According to GGA-PBEsol, Ni5Mn (Cmmm, orthorhombic) has an incompressibility of 209 GPa.

At the GGA-PBEsol level, W2IrRh3Al2 (I4mm) shows an incompressibility of 271 GPa.

According to DFT-LDA, In2Rh (Fm-3m, cubic) has an incompressibility of 119 GPa.

At the GGA-PBEsol level, La2NiPtO6 (P21/c) shows an incompressibility of 173 GPa.

According to SevenNet-0 (machine-learned potential), Co3Ti4 (P6_3/m, hexagonal) has an incompressibility of 125 GPa.

According to r²SCAN, Fe3Y2Si (P6_3/mmc, hexagonal) (remark: doubtful) has an incompressibility of 95 GPa.

At the GGA-PBEsol level, RuCuLaGe2 (F222, orthorhombic) shows an incompressibility of 114 GPa.

At the GGA-PBEsol level, Hf5ScC6 (C2/m, monoclinic) shows an incompressibility of 233 GPa.

According to PET-OMAD-S (machine-learned potential), Ba4Pt4Ga6SnPb (P1) has an incompressibility of 56 GPa.

At the rVV10 level, MoAg2Br6 (R-3, rhombohedral) shows an incompressibility of 24 GPa.

At the PET-OMAD-S (machine-learned potential) level, WZrO4 (I4_1/amd, tetragonal) shows an incompressibility of 295 GPa.

At the EAM (force field) level, Cu3NiCo (R3m, rhombohedral) shows an incompressibility of 135 GPa.

According to HSE, KHBr2 (I4/mcm, tetragonal) has an incompressibility of 12 GPa.

At the SevenNet-l3i5 (machine-learned potential) level, ordered Y3As0.5Sb1.5Bi (C2, monoclinic) shows an incompressibility of 59 GPa.

At the MACE-MPA-0 (machine-learned potential) level, AlFeCo2 (I4/mmm, tetragonal) shows an incompressibility of 218 GPa.

At the r²SCAN level, Au4In3Sb3 (P3m1) shows an incompressibility of 80 GPa.